Computed values

[rev-vdW-DF2] elementary step TaNF2* → TaNF* + F* on the N-terminated (10-11) surface of ε-phase TaN: dTS(Ta-F), breaking bond = 3.03 Å, abs(ν_imag) at the TS, rigid slab = 74 1/cm, net QTAIM charge on the adsorbate in the transition state = -0.58 e, ΔZPE‡ (forward) = -0.02 eV